Simulation summary

compound  symmetry  system  method  remark  result
Q³ α-cristobalite SiO2(101) surface (4.9 SiOH nm⁻²)  -  band of the antisymmetric Ti-O stretch of O bonded to C and Ti (mixed with the O-C stretch of CH3 bonded to O; one mode per cell) at the reacting site after the step Hf-O-H* + Ti(OMe)4 → Hf-O-Ti(OMe)3* + MeOH (earlier: HfCl4 binds at O-H and loses Cl as HCl, then H2O replaces the grafted group's Cl with OH, releasing HCl (three times)), 1.6 nm² surface cell  r2SCAN+rVV10  such values missed their lab check in r2SCAN+rVV10; the product may have lower forms  harmonic vibrational wavenumber ν̃ 642 cm^-1; harmonic wavenumber after deuteration (H → D) 615 cm^-1
(2×2) phase of fcc-site O on Ir(111) at 1/4 ML coverage  -  C atom (bonded to 3 H and N; C-N 1.45 Å) of intact adsorbed AlH3(NMe3), areal coverage of 0.98 per square nanometer  PBEsol ΔSCF on r2SCAN+rVV10 geometries  its lab check passed, but had no case like this; at best metastable, as a reacted form is lower  binding energy of the C 1s photoemission line (zero at the Fermi level, calibrated using one measured line) 284.33 eV
a-InGaZnO (In:Ga:Zn = 3:1:2)  -  Zn atom (bonded to 4 O; 3.33 Å from the defect) at an O vacancy holding one H (charge -1; as H on metal; the missing O was bonded to 3 In and 1 Ga; nearest metals In at 2.0 Å, Ga at 2.1 Å, In at 2.2 Å, In at 2.2 Å and Zn at 3.3 Å)  LAK on r2SCAN geometries  such values missed their lab check; a learned potential made the glass; it may ionize in a larger cell; metals trap two of the electrons, and in HSE06 such forms are almost never as stable as charge +1  ⁶⁷Zn C_Q 15.6 MHz
GaN  -  S–vacancy complex (S_N–V_Ga), M_tot = 1 μ_B at q = -1, M_tot = 0 μ_B at q = -2  r2SCAN meta-GGA  such values missed their lab check  PL band width W(0 K) for hole capture by the -2 state 0.29 eV
non-crystalline GeSe2  -  one H2O molecule, static geometry at the minimum-energy site of one simulation cell, centre 3.13 Å from the closest atom of the guest-free glass, closest contact H···Se = 2.61 Å  r2SCAN+rVV10  a learned potential made the glass  harmonic vibrational frequency of the guest's 7th highest mode with the glass atoms frozen 120 cm^-1; harmonic vibrational frequency of the guest's 8th highest mode with the glass atoms frozen 110 cm^-1; harmonic vibrational frequency of the guest's 9th highest mode with the glass atoms frozen 70 cm^-1
MoC  P-6m2  interstitial Mn  r2SCAN meta-GGA  not checked against measurements  solution energy of Mn relative to bulk Mn 6.10 eV
gas-phase abstraction Rh(CH3NC(CH3)NCH3)(CO)2 + F → Rh(CH3NC(CH2)NCH3)(CO)2 + HF  -  Me-amd: N,N'-dimethylacetamidinate  PW6B95-D3(BJ)//ωB97X-D3(BJ)  the same calculation in ωB97M-V missed its lab check on transition metals' reaction enthalpies  molar reaction enthalpy ΔrH at T = 298 K -162.0 kJ mol⁻¹
amorphous In-Zn mixed oxide with a molar In-to-Zn ratio of 1:5  -  O atom (bonded to 4 Zn; 3.93 Å from the defect) at interstitial H (charge -1; as a hydroxyl; nearest metals Zn at 2.5 Å, Zn at 2.6 Å, Zn at 2.6 Å, Zn at 2.7 Å and In at 2.7 Å)  LAK on r2SCAN geometries  such values missed their lab check; a learned potential made the glass; it may ionize in a larger cell; metals trap two of the electrons, and in HSE06 such forms are almost never as stable as charge +1; includes a lasting rearrangement of the glass; the sign means little, as η is near 1  ¹⁷O C_Q 2.78 MHz
alpha-Al2O3  R-3c  Ca on Al's site next to Ge on Al's site, charge +2, spin 1, about C1 symmetry, nucleus: Al with 6 O at 1.80 to 2.15 Å, 5.86 Å from the atom with the most spin  HSE06 hybrid DFT  the isotropic part lacks core polarization  ²⁷Al principal hyperfine constant Aii (smallest in magnitude) -11.7 MHz; intermediate-magnitude principal value of the ²⁷Al hyperfine tensor -12.4 MHz; largest-magnitude principal value of the ²⁷Al hyperfine tensor -12.7 MHz
monoclinic ZrO2  #14  substitutional Fe impurity at the Zr site (Fe_Zr), charge -2, spin 2, about C1 symmetry, nucleus: O with 2 Zr at 1.99 to 2.07 Å and 1 Fe at 2.11 Å, 2.11 Å from the atom with the most spin  DD-PBE0 on HSE06 geometries  -  ¹⁷O isotropic hyperfine coupling constant -9.76 MHz; anisotropic part b of the ¹⁷O hyperfine interaction (A∥ = a_iso + 2b) -1.45 MHz; CQ(¹⁷O) -1.03 MHz; Voronoi spin population of the atom 0.037 electrons
1T-HfS2  P-3m1  vanadium (V, which isn't a vacancy) on Hf's site  r2SCAN+rVV10  this charge state isn't settled  Bader charge of the V atom in charge state -2 1.41 e
bare Pnma-NiSi(010) (shortest cell edge along b)  -  surface Si atom (bonded to 4 Ni and Si, and to Si of the adsorbate; 0.2 Å above the adsorbate-free surface's top heavy atom) beside reacted SiMe3(NHSiMe3) (split into C3H9Si (on Si) and C3H10NSi (on Si)), areal coverage of 0.44 per square nanometer  r2SCAN ΔSCF on r2SCAN+rVV10 geometries  its lab check passed, but had no case like this; the thin slab distorts; the surface is metastable, as it has a lower form; other products may be lower  binding energy of the Si 2p3/2 photoemission line (zero at the Fermi level, calibrated using one measured line) 98.92 eV; Si 2p3/2 binding energy shift relative to the substrate peak -0.64 eV; initial-state contribution to the Si 2p3/2 core-level shift relative to the substrate peak -0.61 eV; final-state relaxation term in BE(Si 2p3/2) − BE(substrate Si 2p3/2) -0.03 eV
amorphous InGaZnO4 of low density (5.24 g/cm³)  -  O atom (neighbours Ga at 1.81 Å (which has 4 O), In at 2.06 Å (5 O), In at 2.11 Å (6 O); 2.13 Å from the defect) at an O vacancy (charge +2; the missing O was bonded to 1 In, 1 Ga and 1 Zn; nearest metals Ga at 2.4 Å, In at 2.5 Å, Zn at 2.6 Å, Ga at 2.8 Å and Zn at 3.3 Å)  r2SCAN with a full core hole  such values missed their lab check; a learned potential made the glass  shift in the O K-edge absorption threshold with respect to the same atom without the defect 0.70 eV; centre-of-gravity shift of the O K-edge absorption spectrum with respect to the same atom in the defect-free cell 0.00 eV
Zn-site-doped ZnO (P63mc, [V]/([V]+[Zn]) = 6.25%, N_V = 2.6×10²¹ cm⁻³)  -  regularly spaced neutral dopants, constrained to the pristine r2SCAN cell, no SO coupling  HSE06 on r2SCAN geometries  not checked against measurements  calculated mean energy of the majority-spin V d level in the gap above the valence band edge 0.85 eV; calculated minimum energy of the spin-majority V d level in the band gap, measured from the valence band maximum 0.79 eV; calculated upper band edge of the in-gap V d level (majority spin) above the VB edge 0.92 eV; occupation of the in-gap V d level in the majority-spin channel 100 %; V weight of the majority-spin V d level in the band gap 75 %
hexagonal TaN  #189  B interstitial migration, kick-out geometry at rest (B replaces N, which is ejected), at the highest saddle point of 3D diffusion, 1 nearest-neighbour N, N host atoms relaxed off their sites  r2SCAN meta-GGA  -  d_min(B-N) 1.33 Å; B–vacancy distance (vacancy on the nearest ideal N site) 0.77 Å
GaAs  -  Ta at an interstitial site (Ta_i), charge +2, spin 3/2, about Td symmetry, nucleus: Ga with 4 As at 2.45 to 2.46 Å, 8.39 Å from the atom with the most spin, mean of 24 alike  HSE06 hybrid DFT  -  Voronoi spin population of the atom 0.001 electrons; PAW-sphere p spin population of the atom 0.001 electrons